Simulation summary

At the r2SCAN level, an O vacancy near the interface of SiO2 on Si(110) (3.5 Å into the amorphous SiO2 from interface 1, at a site bonded to 2 Si) (remark: one site in one model; shallow levels aren't counted) shows a q for all EF within the Si band gap of 0.00 e.

According to LAK on r2SCAN geometries, a Ga atom (bonded to 5 O; to 4 O without the defect; 3.67 Å from the defect) at an O vacancy (charge 0; the missing O was bonded to 3 Ga; nearest metals Ga at 1.6 Å, Ga at 1.6 Å, Ga at 1.9 Å, Ga at 3.4 Å and Ga at 3.5 Å) in amorphous Ga2O3 (a-Ga2O3) (remark: such values missed their lab check; a learned potential made the glass) has a ⁷¹Ga quadrupolar coupling constant C_Q of -33.4 MHz.